DFT results

Compound & Symmetry & System & Functional & Remark & Result \\
\hline
Pd$_6$SbTe$_2$ & I4mm, tetragonal & - & MS-PBEl & - & density of states N(E) averaged over approximately E$_F$ ± 0.2 eV 0.512 states/eV per atom \\
Yb$_2$AgAuIn$_4$ & Amm2, orthorhombic & -3% uniaxial deformation along [010] & r²SCAN & doubtful: the average over energy may be far from the value at the Fermi level itself, and can even change the other way & density of states N(E) averaged over approximately E$_F$ ± 0.2 eV 1.930 states/eV per atom \\
PdF3 & R-3c & +2.4% biaxial strain in the (10-10) plane & r²SCAN & - & density of states N(E) averaged over approximately E$_F$ ± 0.2 eV 0.559 states/eV per atom; strain energy E$_s$ 2.798 meV/atom; avg. in-plane stress (+ = tension) 1.887 GPa \\
TiFe$_4$Ir & F-43m, cubic & -1.2% uniaxial deformation along [001] & vdW-DF-cx & - & density of states N(E) averaged over approximately E$_F$ ± 0.2 eV 1.199 states/eV per atom; electron spin polarization in an energy window around E$_F$ -9.00 %; maximum local spin moment 1.643 μB \\
HfZr5GaSb2 & Amm2 & -1% biaxial strain in the (001) plane & HISS+SOC & - & density of states N(E) averaged over approximately E$_F$ ± 0.2 eV 0.267 states/eV per atom \\
Pt$_5$NiGe$_3$ & Amm2, orthorhombic & pressurized to 12 GPa & GGA-PBEsol & - & density of states N(E) averaged over approximately E$_F$ ± 0.2 eV 0.249 states/eV per atom \\
Ru2Si & P63/mmc & - & AM05 & - & density of states N(E) averaged over approximately E$_F$ ± 0.2 eV 1.343 states/eV per atom \\
SrCoNi4 & P-6m2 & on the lattice of SrPtNi4 & r²SCAN & - & density of states N(E) averaged over approximately E$_F$ ± 0.2 eV 1.194 states/eV per atom; electron spin polarization in an energy window around E$_F$ -77.48 %; maximum local spin moment 2.024 μB \\
CaRhFeAsP & Imm2, orthorhombic & applied [010]–[001] shear of +1.5% & GGA-PBEsol & doubtful: it relaxed to a cell whose proportions differ from the given one's by over 8% & density of states N(E) averaged over approximately E$_F$ ± 0.2 eV 0.486 states/eV per atom; strain energy E$_s$ 0.681 meV/atom; shear stress τ 0.942 GPa \\
Hf3Pt2NiAl3 & P-62m & +1.6% uniaxial strain along [0001] & MS-PBEl & - & density of states N(E) averaged over approximately E$_F$ ± 0.2 eV 0.364 states/eV per atom; strain energy E$_s$ 1.252 meV/atom \\
V5RuGe2 & P-4m2 & - & optB88-vdW & - & density of states N(E) averaged over approximately E$_F$ ± 0.2 eV 0.571 states/eV per atom \\
Cr$_6$SnPb & Pm-3, cubic & in the unit cell of Mo$_6$SnPb & v2-sregTM & doubtful: a control may not isolate what it is meant to, or may not be quite as described & density of states N(E) averaged over approximately E$_F$ ± 0.2 eV 0.842 states/eV per atom \\
LaNiSb & P6$_3$/mmc, hexagonal & biaxially strained by +3.6% in the (10-10) plane & HSE & - & density of states N(E) averaged over approximately E$_F$ ± 0.2 eV 0.330 states/eV per atom \\
TiRhCu$_2$Ni$_2$ & Imm2, orthorhombic & - & r²SCAN & - & density of states N(E) averaged over approximately E$_F$ ± 0.2 eV 0.764 states/eV per atom; G$_{VRH}$ 88.50 GPa; Hill-averaged Young's modulus 232.1 GPa; ν$_H$ 0.311; longitudinal sound speed in the polycrystalline material 5.986 km/s; isotropic aggregate V$_S$ 3.132 km/s \\
Ca$_4$AuO$_5$ & I4/m, tetragonal & - & PBEsol+D3 & - & density of states N(E) averaged over approximately E$_F$ ± 0.2 eV 0.462 states/eV per atom \\
ScAl$_2$ & P6/mmm, hexagonal & - & GGA-PBEsol & - & density of states N(E) averaged over approximately E$_F$ ± 0.2 eV 0.388 states/eV per atom; average v$_F$ 5.391 10⁵ m/s \\